Calculated properties

Compound	Symmetry	Case	Method	Remark	E_vac − E_VBM [eV]
HgGeSe	Pmn21	(100) surface, 7.8 Å film	HLE17	-	5.7
(100) BaAgSb surface	I4_1md	4.7-Å-thick slab	r2SCAN	-	2.4
(010) In3GaP3Sb surface	Amm2	20.9-Å-thick slab	LDA	-	4.8
(010) RbNa2AuO2 surface	Pnnm	10.1-Å-thick slab	HSE06	-	3.2
(110) RbAgC2 surface	P4/mmm	12.6-Å-thick slab	r2SCAN	-	5.1
(11-20) Ca2MgO3 surface	P-3m1	9.7-Å-thick slab	TASK	-	3.6
(110) Li2CaBr4 surface	C2/m	8.1-Å-thick slab	r2SCAN	-	7.3
CdHg2ZnS4	I-42m	(100) surface, 14.3 Å film	HSE06	-	7.0
(311) antifluorite lithium oxide surface	-	18.0-Å-thick slab	HISS	-	5.7
(10-10) NaIrS2 surface	P-3m1	9.4-Å-thick slab	HSE06	-	5.1
Cd2HgSe2Te	Cm	(010) surface, 11.0 Å film	HISS	-	6.2
(100) AgVF6 surface	C2/m	3.9-Å-thick slab	r2SCAN	-	7.6
(100) AgIBr2 surface	C2/m	14.7-Å-thick slab	LDA	-	5.8
(11-20) Sr3SSe2 surface	P-3m1	8.7-Å-thick slab	r²SCAN+D3(BJ)-ATM	-	4.4
2H-vanadium diselenide	-	2D form, number of layers: 1	HLE17	-	7.3
Hf2PtSe4Te2	Cm	2D form, number of layers: 1	HISS	doubtful	5.4
(100) TlHF2 surface	I4/mcm	14.6-Å-thick slab	HSE06	-	7.8
silicon disulfide (SiS2)	-	thin (010)-oriented layer, roughly 12 angstroms thick	HISS	-	7.8
(110) Cu2HgGeS2Te2 surface	Fmm2	11.6-Å-thick slab	r2SCAN	-	5.3
PtTeCl2	P-1	2D form, 2-layer stack	rev-vdW-DF2	-	6.9
BaCdBiF	P4/nmm	(100) surface, 4.6 Å film	PBEsol	-	3.3
(10-11) Ag2ZrCl6 surface	R-3	10.9-Å-thick slab	mBEEF	-	7.3
InGa3Se4	-	neutral Se vacancy (site 2 of 4) in a sheet, 32-atom cell	r2SCAN	doubtful	5.7
(11-20) CsLuTe2 surface	R-3m	8.8-Å-thick slab	HSE06	-	4.6